Task: estimate the rVV10 result for Zr3Te2S2Se2 (space group Cm, monoclinic) (remark: doubtful: the cell and its end members may not have kept one structure).
Answer: enthalpy of mixing ΔH_mix from the Cm end members Zr3S4Se2 and Zr3Te4Se2 9.177 meV/atom